Computed values

MoPAs in Cmc2₁ was studied in MACE-MPA-0 (machine-learned potential), where its lowest optical phonon at the zone centre (negative if imaginary) equals 124.1 cm⁻¹. Within PET-MAD-S 1.6 (machine-learned potential), Ca₂CuN₂ in I4/mmm (remark: without LO-TO splitting) is found to have a top optical phonon of 679 cm-1. Within DFT (PBEsol), Hf₃VC₂Si₂ in P3m1 is found to have a volume of 14 Å³/atom. Within DFT (r2SCAN), Zn2SiO4-III in Pnma (-0.5% biaxial strain in the (010) plane) is found to have a lowest optical phonon at the zone centre (negative if imaginary) of 67.71 cm⁻¹, a mean electronic relative permittivity of 3.004 and a long-wavelength refractive index (mean over directions) of 1.733. Experiment gives unstrained Zn2SiO4 (willemite, R-3) a refractive index of 1.691 (at 589 nm). HfTiSi₂S₈ in I4̄m2 (uniaxial strain ∥ [100]: -2.25%, transverse dimensions constant) was studied in DFT (r2SCAN), where its static permittivity equals 17. Sc₄BiSb₃Te₄ in I4mm was studied in hybrid DFT (HSE06), where its energy of formation equals -0.9 eV/atom. Within DFT (PBEsol), Cs₂SrMnBr₆ in P3̄m1 is found to have an elastic constant C44 of 3.27 GPa, a largest spin moment on one atom of 4.475 μB, a Poisson's ratio (Hill average) of 0.258, a longitudinal speed of sound in a polycrystal of 2.046 km/s, a transverse speed of sound in a polycrystal of 1.169 km/s and an elastic Debye temperature of 116.4 K. Within HSEsol, MgAu₅ in P6̄2m is found to have a volume of 17 Å³/atom.